{"compound": "NbPtAl", "space_group": "#216", "system": "compare: mixture", "method": "RPBE against the same mixture relaxed again", "energy in RPBE above the mixture of its competing phases [meV per atom]": 43}
{"compound": "CaHf7S12", "space_group": "#12", "system": "compare: mixture", "method": "RPBE against the same mixture relaxed again", "energy in RPBE above the mixture of its competing phases [meV per atom]": 28}
{"compound": "SrY2Sc2Si2S", "space_group": "#129", "system": "compare: mixture", "method": "RPBE against the same mixture relaxed again", "energy in RPBE above the mixture of its competing phases [meV per atom]": 29}
{"compound": "CrRe3N2", "space_group": "#38", "system": "compare: mixture", "method": "RPBE against the same mixture relaxed again", "energy in RPBE above the mixture of its competing phases [meV per atom]": 21}